Task: estimate the DFT-r2SCAN result for an Al substitutional on Si (AlSi) in SnMg2SiO6 (space group R3) (substituted fraction x = 1/4).
Answer: total magnetic moment per cell 1 μ_B and max. atomic spin moment m_s 0.064 μ_B

Q: What does PBE+D3(BJ) give for a neutral vacant Ga site (VGa) (site 4 of 4) in AlGa2N3 (space group Cm) (cell size N_atoms = 24)?
A: The total magnetic moment per cell is 3 μ_B and the max. atomic spin moment m_s is 0.627 μ_B.

Q: What does PBE+D3(BJ) give for a Ge substitutional on Ga (GeGa) (site 1 of 2) in epsilon-gallium monoselenide (substituted fraction x = 1/16) (remark: doubtful: the moment doesn't fit the electron count, so bands are partly filled on this k-mesh)?
A: The total magnetic moment per cell is 0.740 μ_B and the max. atomic spin moment m_s is 0.112 μ_B.

Task: estimate the DFT-PBE result for a C substitutional on N (CN) (next to 1 Ge and 2 Si) in Ge3Si3N8 (space group P-6) (12.5% C substitution).
Answer: total magnetic moment per cell 1 μ_B and max. atomic spin moment m_s 0.864 μ_B

Q: What does DFT-PBEsol give for an As substitutional on Si (AsSi) (next to 3 Ge and 1 Si) in GeSi2 (space group P3m1) (substituted fraction x = 1/16) (remark: doubtful)?
A: The total magnetic moment per cell is 0.435 μ_B and the max. atomic spin moment m_s is 0.021 μ_B.

Task: estimate the DFT-r2SCAN result for a neutral vacant Zn site (VZn) in ZnMg3S3O (space group Amm2) (cell size N_atoms = 32).
Answer: total magnetic moment per cell 1.93 μ_B and max. atomic spin moment m_s 0.361 μ_B

Task: estimate the DFT-r2SCAN result for a N substitutional on O (NO) (3-fold site) in SnSiO4 (space group Cmmm) (substituted fraction x = 1/16).
Answer: total magnetic moment per cell 1 μ_B and max. atomic spin moment m_s 0.580 μ_B

Task: estimate the DFT-PBE result for Au substituting for Zn in Mg2ZnS3 (space group Immm) (1 in 5) (remark: doubtful).
Answer: total magnetic moment per cell 0.103 μ_B and max. atomic spin moment m_s 0.031 μ_B

Q: What does rVV10 give for a F substitutional on O (FO) (2-fold site) in alpha-Sr3P2O8 (space group R-3m) (12.5% F substitution)?
A: The total magnetic moment per cell is 1 μ_B and the max. atomic spin moment m_s is 0.276 μ_B.

Q: What does DFT-PBE give for a neutral F vacancy in PbZr3O4F6 (space group Fm-3m) (28-atom cell) (remark: doubtful)?
A: The total magnetic moment per cell is 0.064 μ_B and the max. atomic spin moment m_s is 0.011 μ_B.

Q: What does DFT (LDA) give for a neutral N vacancy (next to 2 Si) in Zr3Si3N8 (space group R3) (28-atom cell)?
A: The total magnetic moment per cell is 1 μ_B and the max. atomic spin moment m_s is 0.176 μ_B.

Task: estimate the PW91 result for a neutral Y-on-Ta antisite in M'-YTaO4 (space group P2/c) (24-atom cell).
Answer: total magnetic moment per cell 2 μ_B and max. atomic spin moment m_s 0.474 μ_B

Q: What does DFT-PBEsol give for a K substitutional on Ba (KBa) in Ba2H3NO6 (space group P-62m) (substituted fraction x = 1/4)?
A: The total magnetic moment per cell is 0.998 μ_B and the max. atomic spin moment m_s is 0.124 μ_B.

Q: What does DFT-PBE give for an Au substitutional on Mg (AuMg) (6-fold site) in Sn3Mg2O8 (space group P63mc) (substituted fraction x = 1/4)?
A: The total magnetic moment per cell is 1.061 μ_B and the max. atomic spin moment m_s is 0.549 μ_B.

Q: What does PBE+D3 give for a neutral vacant Rb site (VRb) in rubidium hexafluorostannate(IV) (Rb2SnF6) (space group P-3) (cell size N_atoms = 27)?
A: The total magnetic moment per cell is 1 μ_B and the max. atomic spin moment m_s is 0.067 μ_B.

Task: estimate the PBEsol+D3 result for a neutral vacant Ge site (VGe) in SiGeO4 (space group Cmmm) (cell size N_atoms = 24) (remark: doubtful: the moment doesn't fit the electron count, so bands are partly filled on this k-mesh).
Answer: total magnetic moment per cell 3.41 μ_B and max. atomic spin moment m_s 0.586 μ_B

Q: What does DFT-r2SCAN give for a neutral N vacancy in GaAl3N4 (space group P-43m) (32-atom cell)?
A: The total magnetic moment per cell is 1 μ_B and the max. atomic spin moment m_s is 0.155 μ_B.

Q: What does HSE06+D3(BJ) give for a Hg substitutional on In (HgIn) (site 2 of 2) in Al3In2CuO8 (space group P1) (substituted fraction x = 1/4)?
A: The total magnetic moment per cell is 1.022 μ_B and the max. atomic spin moment m_s is 0.458 μ_B.

Task: estimate the DFT (LDA) result for N substituting for O in Ge2CO2 (space group I-4m2) (under -0.5% of biaxial strain in the (001) plane (on the ordered crystal's own axes), 1 in 10).
Answer: total magnetic moment per cell 1 μ_B and max. atomic spin moment m_s 0.867 μ_B

Q: What does DFT-PBEsol give for a Ta substitutional on Te (TaTe) in Cu2Na2TeO6 (space group C2/m) (substituted fraction x = 1/4)?
A: The total magnetic moment per cell is 1 μ_B and the max. atomic spin moment m_s is 0.541 μ_B.

Q: What does SCC-DFTB+LJ (tight binding) give for a neutral vacancy (VC) (site 2 of 2) in hexagonal graphite (carbon) (cell size N_atoms = 48) (remark: doubtful: the moment doesn't fit the electron count, so bands are partly filled on this k-mesh)?
A: The total magnetic moment per cell is 1.869 μ_B and the max. atomic spin moment m_s is 0.502 μ_B.

Task: estimate the r2SCAN+rVV10 result for a Pb substitutional on Na (PbNa) (site 1 of 2) in Na2H6SeSO10 (space group P1) (substituted fraction x = 1/4).
Answer: total magnetic moment per cell 1 μ_B and max. atomic spin moment m_s 0.238 μ_B

Task: estimate the revPBE result for a Zn substitutional on Li (ZnLi) in Li2CsCl3 (space group Cmcm) (substituted fraction x = 1/8).
Answer: total magnetic moment per cell 1 μ_B and max. atomic spin moment m_s 0.582 μ_B

Task: estimate the DFT-r2SCAN result for an As substitutional on Si (AsSi) in PtTiSi (space group Pnma) (25% As substitution) (remark: doubtful: the moment doesn't fit the electron count, so bands are partly filled on this k-mesh).
Answer: total magnetic moment per cell 0.751 μ_B and max. atomic spin moment m_s 0.214 μ_B